First-principles data

At the r²SCAN level, hexagonal Zr5Nb in P-62m shows a resistivity × MFP, worst axis of 16.6 ×10⁻¹⁶ Ω m².